r²SCAN+rVV10 run on monoclinic NbMoTe3I [C2/m] finished: exfoliation energy = 19.8 meV/Å², depth of a free layer's highest filled level below the vacuum's = 4.83 eV, net moment of a free layer = 0 μB per nm², theoretical excess of a free layer's band gap over the crystal's = 0.00 eV, step in the vacuum level across a free layer = 0.00 eV
r²SCAN+rVV10 run on triclinic Tl(IO3)(SeO4) [P-1] finished: exfoliation energy = 35.3 meV/Å², exfoliation energy without the dispersion term = 22.4 meV/Å²
r²SCAN+rVV10 run on trigonal BaMg3GeBiI [P-3m1] finished: exfoliation energy = 11.0 meV/Å², depth of a free layer's highest filled level below the vacuum's = 5.22 eV, net moment of a free layer = 0 μB per nm², theoretical excess of a free layer's least direct gap over its band gap = 0.44 eV, theoretical excess of a free layer's band gap over the crystal's = 0.00 eV
r²SCAN+D4 run on 1T-MoS2 [P-3m1] finished: exfoliation energy = 22.7 meV/Å²
r²SCAN+rVV10 run on KBaO(OH) [Cmcm] finished: exfoliation energy = 20.8 meV/Å²
r²SCAN+rVV10 run on V2O5 [P21/m] finished: exfoliation energy = 16.6 meV/Å²
r²SCAN+rVV10 run on rhombohedral strontium copper silicide Sr2CuSi [R3m] finished: exfoliation energy = 53.2 meV/Å², exfoliation energy without the dispersion term = 45.4 meV/Å²
r²SCAN+rVV10 run on monoclinic Ta6C2NCl6 [C2/m] finished: exfoliation energy = 23.5 meV/Å²
r²SCAN+rVV10 run on monoclinic zinc gallium chromium telluride Zn2Ga4Cr3Te12 [C2/m] finished: exfoliation energy = 16.2 meV/Å²
r²SCAN+rVV10 run on trigonal gallium tantalum selenide GaTa4Se9 [P3m1] finished: exfoliation energy = 12.2 meV/Å²
r²SCAN+rVV10 run on monoclinic SbS2 [C2/m] finished: exfoliation energy = 30.3 meV/Å², exfoliation energy without the dispersion term = 14.2 meV/Å²
vdW-DF-cx run on rhombohedral scandium indium selenide ScIn2Se4 [R-3m] finished: exfoliation energy = 21.4 meV/Å²
r²SCAN+rVV10 run on rhombohedral magnesium indium selenide Mg2In2Se5 [R3m] finished: exfoliation energy = 36.2 meV/Å², exfoliation energy without the dispersion term = 22.0 meV/Å²
r²SCAN+rVV10 run on trigonal Bi2MgO6 (magnesium bismuthate) [P-31m] finished: exfoliation energy = 26.8 meV/Å²
r²SCAN+U+rVV10 run on CoHPO3·H2O [Pnma] finished: exfoliation energy = 14.8 meV/Å²
r²SCAN+U+rVV10 run on MnAs2O4 [P21/c] finished: exfoliation energy = 19.9 meV/Å², exfoliation energy without the dispersion term = 5.5 meV/Å²